{"compound": "gas-phase reaction Ca(Me-amd)2 + H2O → Ca(OH)(Me-amd) + HMe-amd", "system": "Me-amd: N,N'-dimethylacetamidinato", "method": "ωB97M-V//PBE0-D3(BJ)", "remark": "not checked against measurements", "Gibbs energy of reaction at 298 K and 1 bar [kJ/mol]": 20, "Gibbs energy of reaction at 500 K and 1 bar [kJ/mol]": 9, "Gibbs energy of reaction at 700 K and 1 bar [kJ/mol]": -2}
{"compound": "the gas-phase reaction La(Me-amd)3 + H2O → La(OH)(Me-amd)2 + HMe-amd", "system": "Me-amd: N,N'-dimethylacetamidinato", "method": "ωB97M-V//PBE0-D3(BJ)", "remark": "not checked against measurements", "Gibbs energy of reaction at 298 K and 1 bar [kJ/mol]": -6, "Gibbs energy of reaction at 500 K and 1 bar [kJ/mol]": -15, "Gibbs energy of reaction at 700 K and 1 bar [kJ/mol]": -25}